Simulation summary

[HSE] an O vacancy near the interface of orthorhombic Hf0.5Zr0.5O2(100) on amorphous SiO2, 3.0 Å into the orthorhombic Hf0.5Zr0.5O2 from interface 2, at a site bonded to 2 Hf + 1 Zr, Fermi level at the VBM of orthorhombic Hf0.5Zr0.5O2, against O2 molecules (remark: one site in one model; not converged with the cell's size; not checked against measurements): formation energy of the 0 charge state = 6.17 eV
[PBE0-D3(BJ)//ωB97X-D3(BJ)] the gas-phase dissociative electron attachment e⁻ + ScOCl → ScCl⁻ + O (remark: not checked against measurements): thermodynamic threshold energy at 0 K = 5.81 eV
[rev-vdW-DF2//r2SCAN+rVV10] Mo(110) (clean surface), inhibitor layer of p-toluidine (bound by toluidine → C7H8N* + ½ H2), 1.54 nm² cell (remark: r2SCAN+rVV10 missed its lab check on layers' densities and losses): incremental reaction energy per molecule from 0 to 0.7 molecules per nm² = -3.39 eV, incremental reaction energy per molecule from 0.7 to 1.3 molecules per nm² = -3.02 eV, incremental reaction energy per molecule from 1.3 to 2 molecules per nm² = -2.15 eV, incremental reaction energy per molecule from 2 to 2.6 molecules per nm² = 0.66 eV
[r2SCAN+rVV10] cubic (zinc blende) GaN with 8.33% cation substitution by Zn and 8.33% anion substitution by O, stress-free, one quasi-random Ga44Zn4N44O4 cell: effective CN of N = 4.0, mean N bond length = 1.941 angstrom
[RPBE//rev-vdW-DF2] Ru(C6H6)(chd) adsorbed on Ru(0001) precovered with 7.5 H per nm², 1.59 nm² cell, chd: 1,3-cyclohexadiene (remark: the same calculation in rev-vdW-DF2 missed its lab check on clean surfaces): surface binding energy of the adsorbate, Eb (negative if bound) = 0.40 eV, change in adsorption energy relative to the clean surface (positive = weaker binding) = 0.20 eV
[HSE] beta-Si3N4 (P63/m), interstitial Pt, charge +1, spin 1/2, about Ci symmetry, nucleus: Pt with 6 N at 2.40 to 2.67 Å, part of the defect and with the most spin (remark: transition-metal guests' couplings missed their lab check; much of the isotropic part may be the PAW potential's error; the orbital term is left out, and may be large): ¹⁹⁵Pt principal hyperfine coupling constant (smallest in magnitude) = -2095 MHz, platinum-195 hyperfine interaction principal value of second-largest magnitude = -2120 MHz, largest-magnitude principal value of the ¹⁹⁵Pt hyperfine tensor = -2931 MHz, core-polarization part of the isotropic ¹⁹⁵Pt hyperfine coupling = -1440 MHz
[LAK on r2SCAN geometries] a-In–Ga–Zn–O with cation ratio In:Ga:Zn = 1:3:6, Zn atom (neighbours O at 1.90, 1.92, 1.96 and 2.40 Å; nearest metal Ga at 2.96 Å; 4.17 Å from the defect) at an O vacancy holding one H (charge 0; as H on metal; the missing O was bonded to 2 Ga and 1 Zn; nearest metals Ga at 1.8 Å, Zn at 2.0 Å, Ga at 2.4 Å, Zn at 2.5 Å and Zn at 3.1 Å) (remark: not checked against measurements; a learned potential made the glass; it may ionize in a larger cell; the isotropic part lacks core polarization; this form is never the stable one in HSE06): ⁶⁷Zn isotropic hf coupling = 15.7 MHz, smallest-magnitude principal component of the zinc-67 hyperfine interaction = 14.8 MHz, principal ⁶⁷Zn HFCC (middle in magnitude) = 15.2 MHz, largest-magnitude principal value of the ⁶⁷Zn hyperfine tensor = 17.2 MHz
[HSE06 on r2SCAN geometries] InGaZnO4 in the amorphous state, Zn atom (bonded to 4 O; 2.96 Å from the defect) at an O vacancy holding two H (charge 0; as two H on metals; the missing O was bonded to 1 In and 2 Ga; nearest metals Ga at 2.0 Å, Ga at 2.0 Å, In at 2.4 Å, Zn at 2.9 Å and Zn at 3.0 Å) (remark: such values missed their lab check; a learned potential made the glass): ⁶⁷Zn quadrupolar coupling constant C_Q = -26.2 MHz
[transition-state theory on r2SCAN+rVV10] W(110) (clean surface), reaction Hf(NMe2)4 → C8H23HfN4* + H* (by C-H scission; Hf(NMe2)4 = tetrakis(dimethylamido)hafnium) at a full inhibitor layer of butylphosphonic acid (bound by BuPO3H2 → PC4H10O3* + ½ H2; 5.4 per nm²), less one molecule per cell,, 1.48 nm² cell, gas at 10 Pa (remark: not checked against measurements; from a constrained structure, not a true saddle; the final products' energy is unknown; the reference layer relaxed to a lower form; with estimated vibrations): log10(r_net / s⁻¹) per site at 150 °C, competing reactions neglected = -45.2, log10(r_net / s⁻¹) per site at 250 °C, competing reactions neglected = -37.8, log10(r_net / s⁻¹) per site at 350 °C, competing reactions neglected = -32.8
[GGA-PBEsol] polar orthorhombic (Pca21) ZrO2 with uncompensated vacancies on 3.12% of the O sites, (001) film at 0% biaxial strain, Zr32O62 cell, single domain, axis 1 the long one and 3 along the polarization as counted from fluorite (remark: not checked against measurements): second-order elastic constant C11 = 361 GPa, second-order elastic constant C22 = 357 GPa, second-order elastic constant C33 = 324 GPa, second-order elastic constant C23 = 117 GPa, second-order elastic constant C13 = 111 GPa, second-order elastic constant C12 = 148 GPa
[rev-vdW-DF2//r2SCAN+rVV10] hydroxyl-terminated α-Al2O3(0001), 15.3 bridging OH per nm², reaction O-H* + MoF6 → O-MoF5* + HF (first ligand exchange), 1.37 nm² cell (remark: r2SCAN+rVV10 missed its lab check on barriers): activation barrier relative to an intermediate = 0.29 eV, transition-state energy relative to the separated reactants = -0.50 eV, backward barrier from an intermediate = 0.74 eV, energetic span δE, max(Ej − Ei) with state j after state i, desorption included = 0.65 eV
[rev-vdW-DF2//r2SCAN+rVV10] Si(100)-(2×1) passivated with one H per dimer atom (two per dimer), etch step (*Si)2(*SiH)GeF + HF(g) + H2O(g) → (*Si)2GeF2 + *SiH2 + H2O(g) (HF breaking the Ge-Si dimer bond, with H2O as the proton's relay; Ge in place of the reacting Si atom), 1.18 nm² cell (remark: not checked against measurements): pre-reaction coadsorption energy of both molecules, negative when bound = -0.89 eV, reaction energy from the separated reactants to the separated products = -0.61 eV, energy of the adsorbed products relative to the separated reactants, before desorption = -0.90 eV, ΔE_des of the gaseous product = 0.28 eV
[r²SCAN] Cu (Fm-3m), unsupported 1.86-nm-thick nanosheet with (111) faces, made, 9 atomic layers, with 9 N atoms/nm² adsorbed in an ordered layer on the top face (remark: this method missed its lab check on elements' work functions; the adsorbed layer is unstable against desorbing as molecules): work function Φ averaged over both faces = 5.75 eV
[ωB97M-V//r2SCAN+rVV10] HF adsorbed on amorphous SiO2 with 4.1 F per nm², coverage 0.69 per nm², intact (remark: not checked against measurements; one small patch, and a learned potential made the glass; the surface is metastable, as it has a lower form): adsorption energy, negative when adsorption is favourable = -0.36 eV
[B3LYP-D4/C-PCM with no outer waters] aqueous species HfF5(H2O)2⁻, pentagonal bipyramidal, singlet: minimum bond length r_min(Hf–F) = 2.021 angstrom, greatest distance from Hf to a bonded F atom = 2.056 angstrom, Hf–O distance to the aqua ligand = 2.353 angstrom
[GGA-PBEsol] InP (indium phosphide), H interstitial (H(i)), charge +1: shortest H–P interatomic distance = 1.44 angstrom, shortest H–In interatomic distance = 2.14 angstrom, hydrogen–indium separation for the 2nd through 4th closest neighboring indium atoms = 3.20 angstrom
[a collision-limit estimate on ωB97M(2)//PBE0-D3(BJ)] gas-phase reaction BiMe2(SH) → BiMe2 + SH (remark: not checked against measurements): upper bound on log10(k∞/s⁻¹) at 200 °C = -10.2, upper bound on log10(k∞/s⁻¹) at 300 °C = -5.4, upper bound on log10(k∞/s⁻¹) at 400 °C = -2.0
[rev-vdW-DF2] loss of one Br atom from adsorbed Ti(NH2)Br3 to the N/Ti-terminated TiN(100) surface, leaving Ti(NH2)Br2* and Br* (remark: this method missed its lab check): reaction barrier measured from the adsorbed reactant = 0.92 eV
[r²SCAN] NiAl (Pm-3m), Al on Ni's site at the antiphase boundary on (110), with a shift of 1/2[1-11], after sliding sideways from the ideal structure: d_min(Al–X) at the site nearest the fault plane, X = any neighboring atom = 2.469 angstrom, Q_Bader(Al), far from the fault = 0.02 e, shortest bond length of Al in the bulk-like region away from the fault = 2.591 angstrom, defect relaxation volume away from the fault, in the bulk-like region = 6.6 Å3
[optB88-vdW//r2SCAN+rVV10] a-HfO2 with an OH site density of 6.7 sites/nm², reaction O-H* + Hf(NMe2)4 → O-Hf(NMe2)3* + HNMe2 (Hf(NMe2)4 = tetrakis(dimethylamido)hafnium) at a full inhibitor layer of methanesulfonic acid (bound by MeSO3H + OH* → CH3SO3* + H2O; 4.2 per nm²), less one molecule per cell,, 1.19 nm² cell (remark: not checked against measurements; one patch of a glass that a learned potential made; the reference layer relaxed to a lower form; the separated products may be too high): reaction energy from the separated reactants to the separated products = -1.01 eV
[r2SCAN+rVV10] a shorted capacitor of polar (Pca21) Hf0.5Zr0.5O2 (111) between Ru(0001) electrodes, 6 cation planes thick, ordered alloy, hcp Ru strained to fit the film, abrupt single-domain model, polarization counted from cubic fluorite, with 1 O added for each outermost cation at its top interface, at the bottom electrode (remark: this method missed its lab check; includes any change in the interface's bonding): ferroelectric modulation of the electron barrier height (polarisation away from minus towards the electrode) = -0.18 eV, thick-film-scaled ΔΦB for electrons (P away from electrode − P toward electrode) = -0.18 eV, effective screening length = -0.025 angstrom
[ωB97M-V//ωB97X-D3(BJ)] gas-phase dissociative ionization e⁻ + nBuSH → nPr + CH2SH⁺ + 2 e⁻, parent molecule: 1-butanethiol (remark: not checked against measurements): thermodynamic threshold energy at 0 K = 11.00 eV
[r2SCAN+rVV10] hydroxylated (0001) surface of wurtzite ZnO with 5.6 bridging OH groups per nm², surface O atom (bonded to Zn, and to Sn of the adsorbate; accepting an H bond from O; 0.5 Å above the adsorbate-free surface's top heavy atom) beside the adsorbed product of the step O-H* + Sn(NMe2)4 → O-Sn(NMe2)3* + HNMe2, coverage 0.92 per nm² (remark: the slab has an unscreened polarization field; the product may have lower forms): d(O–Zn) = 1.92 angstrom, O–Sn bond length to the adsorbate = 1.95 angstrom, acceptor···H separation in the H bond accepted from O–H = 1.92 angstrom
[HSE06+rVV10 on r2SCAN+rVV10 geometries] isolated Ti atom on defective free-standing ML 1T-TiS2 (one V_S, upper S sublayer) (remark: not checked against measurements; a trap on the path costs more to leave; assumes that the spin changes freely): penetration barrier from above, relative to the landing site = 0.87 eV, crossing barrier from the lower face to the upper face, with the landed adatom as initial state = 1.18 eV